Calculated properties

Task: estimate the DFT (PBEsol) result for TiTa2Mo (space group Immm).
Answer: DOS within ~0.4 eV of E_F 1.154 states/eV per atom

Task: estimate the DFT (PBEsol) result for a Cu-for-Co substitution (CuCo) (next to 5 Co, 2 Nb and 6 Ti) in Co6 Nb1 Ti5 (space group C2/m) (1-in-12 replacement) (remark: doubtful: it relaxed to a cell whose proportions differ from the given one's by over 8%).
Answer: DOS within ~0.4 eV of E_F 0.946 states/eV per atom

Q: What does DFT (LDA) give for a Ge-for-C substitution (GeC) in C1 Co3 Cu1 La1 (space group P6/mmm) (1-in-6 replacement)?
A: The DOS within ~0.4 eV of E_F is 1.025 states/eV per atom.

Q: What does DFT (PBEsol) give for Co1 Mn2 Ni12 (space group C2/m)?
A: The DOS within ~0.4 eV of E_F is 1.505 states/eV per atom, the spin polarization near E_F is -32.56 %, the maximum site-projected spin moment is 2.056 Bohr magnetons and the ΔH_mix relative to CoNi4 (R-3m) and MnNi4 (R-3m) is 5.373 meV atom⁻¹.

Q: What does hybrid DFT (HSE06) give for Al7 Ge1 Ti8 (space group Immm) (short dopant–dopant distance)?
A: The DOS within ~0.4 eV of E_F is 0.533 states/eV per atom.

Task: estimate the DFT (r2SCAN) result for a P-for-N substitution (PN) (4-fold site) in N5 Nb4 (space group I4/m) (doped with 5% phosphorus).
Answer: DOS within ~0.4 eV of E_F 0.264 states/eV per atom

Task: estimate the DFT (r2SCAN) result for a neutral Sc monovacancy (VSc) (13-fold site) in ordered Sc4.5Al1.5N (space group P-3m1) (28 atoms/cell).
Answer: DOS within ~0.4 eV of E_F 0.675 states/eV per atom

Task: estimate the DFT (PBEsol) result for N9 Ta16 V2 (space group C2/m) (short dopant–dopant distance).
Answer: DOS within ~0.4 eV of E_F 0.418 states/eV per atom and pair interaction energy (negative = attractive) -0.009 eV

Task: estimate the DFT (LDA) result for a neutral In monovacancy (VIn) in In1 Nb5 (space group P4/mmm) (24 atoms/cell).
Answer: DOS within ~0.4 eV of E_F 0.952 states/eV per atom

Task: estimate the optB88-vdW result for Al1 Ge1 La1 (space group P63/mmc).
Answer: DOS within ~0.4 eV of E_F 0.369 states/eV per atom

Q: What does r2SCAN+SOC give for a neutral Zr interstitial (Zr_i) in As4 Hf1 Pd4 Zr2 (space group P1) (33 atoms/cell)?
A: The DOS within ~0.4 eV of E_F is 0.384 states/eV per atom.

Q: What does hybrid DFT (HSE06) give for TiPd9Al2 (space group P4/mmm)?
A: The DOS within ~0.4 eV of E_F is 0.446 states/eV per atom.

Q: What does DFT (r2SCAN) give for C3 Mo3 Ta1 W2 (space group Cm)?
A: The DOS within ~0.4 eV of E_F is 0.436 states/eV per atom.

Task: estimate the DFT (LDA) result for a Zn-for-Mo substitution (ZnMo) in alpha-MoB2 (space group P6/mmm) (1-in-8 replacement).
Answer: DOS within ~0.4 eV of E_F 0.434 states/eV per atom

Task: estimate the hybrid DFT (HSE06) result for a Co-for-Fe substitution (CoFe) in Fe3 Mn1 Si4 (space group R3) (1-in-12 replacement).
Answer: DOS within ~0.4 eV of E_F 0.270 states/eV per atom, spin polarization near E_F -12.66 %, M_tot per cell 22.87 Bohr magnetons and maximum site-projected spin moment 2.710 Bohr magnetons

Task: estimate the DFT (r2SCAN) result for a Ti-for-Hf substitution (TiHf) in Hf1 Mg1 Pd1 Zr1 (space group P4mm) (1-in-8 replacement).
Answer: DOS within ~0.4 eV of E_F 0.554 states/eV per atom

Task: estimate the hybrid DFT (HSE06) result for Hf3NbTi2C6 (space group C2/m).
Answer: DOS within ~0.4 eV of E_F 0.141 states/eV per atom

Q: What does SCAN+rVV10 give for ThPt4Ge12 (space group Im-3)?
A: The DOS within ~0.4 eV of E_F is 0.438 states/eV per atom.

Q: What does hybrid DFT (HSE06) give for Sb substituting for As in Rh2Ni2AsP (space group P4mm) (1 in 4)?
A: The DOS within ~0.4 eV of E_F is 0.116 states/eV per atom.

Task: estimate the DFT (r2SCAN) result for ordered MnSi0.5Ge0.5 (space group P21).
Answer: DOS within ~0.4 eV of E_F 0.394 states/eV per atom, spin polarization near E_F -28.34 % and maximum site-projected spin moment 2.431 Bohr magnetons

Task: estimate the r2SCAN+SOC result for a neutral Cu interstitial defect (Cu_i) in ordered Sn0.125Si0.875 (space group P21/m) (32 atoms/cell).
Answer: DOS within ~0.4 eV of E_F 0.143 states/eV per atom

Task: estimate the DFT (r2SCAN) result for Al4 Cu2 Ir1 Ni1 (space group Cmm2).
Answer: DOS within ~0.4 eV of E_F 0.271 states/eV per atom

Q: What does r2SCAN-L give for Co2 La6 Rh1 (space group P-31m)?
A: The DOS within ~0.4 eV of E_F is 0.949 states/eV per atom.

Q: What does mBEEF give for a Ru-for-Ir substitution (RuIr) (4-fold site) in Ga4 Ir3 Pd1 Y2 (space group C222) (1-in-9 replacement)?
A: The DOS within ~0.4 eV of E_F is 0.513 states/eV per atom.